Computed values

1. the gas-phase ligand exchange WH3(O)Cl + BH3 → WH4(O) + BH2Cl: collision-limit rate theory on ωB97M-V//ωB97X-D3(BJ) (remark: not checked against measurements; no saddle was found, and the real rate may be far lower; the pair may be trapped as a complex) log10 of the upper-bound bimolecular rate constant in cm³/(molecule·s) at 100 °C (high-pressure limit) -21.5, log10 of the upper-bound bimolecular rate constant in cm³/(molecule·s) at 200 °C (high-pressure limit) -18.8, log10 of the upper-bound bimolecular rate constant in cm³/(molecule·s) at 300 °C (high-pressure limit) -16.9, log10 of the upper-bound bimolecular rate constant in cm³/(molecule·s) at 400 °C (high-pressure limit) -15.7
2. gas-phase Ir(Me-amd)(CO)₂ + HI → IrI(CO)₂ + HMe-amd, HMe-amd: N,N'-dimethylacetamidine, Me-amd: N,N'-dimethylacetamidinate: collision-limit rate theory on r2SCAN-D4//ωB97X-D3(BJ) (remark: the same calculation in ωB97M-V missed its lab check on rates; no saddle was found, and the real rate may be far lower; the pair may be trapped as a complex; a second search found a slower path, over a saddle) log10 of the upper-bound bimolecular rate constant in cm³/(molecule·s) at 100 °C (high-pressure limit) -13.2, log10 of the upper-bound bimolecular rate constant in cm³/(molecule·s) at 200 °C (high-pressure limit) -11.7, log10 of the upper-bound bimolecular rate constant in cm³/(molecule·s) at 300 °C (high-pressure limit) -10.8, log10 of the upper-bound bimolecular rate constant in cm³/(molecule·s) at 400 °C (high-pressure limit) -10.2